Computed values

With r²SCAN, we obtain for a (11-20) slab of alpha-Fe2O3 [R-3c, No. 167] (4.7 Å thick) a mean NN distance of 1.853 Å, a height difference between the highest and lowest nuclei in the film of 4.316 Å and a closest atom–atom distance of 1.781 Å.
Calculations on the (101) surface of PrZnSbO [P4/nmm] (3.7 Å film) with HSE06 yield a max. atomic spin moment ms of 1.910 Bohr magnetons.
Calculations on a (001) slab of Ti3Ni2Si4 [C2/m, No. 12] (6.8 Å thick) with r²SCAN yield a work function Φ of 4.07 eV.
With HSE06, we obtain for a (10-10) slab of CaMg2S3 [P-3m1, No. 164] (9.8 Å thick) a calculated minimum direct energy gap of 1.685 eV.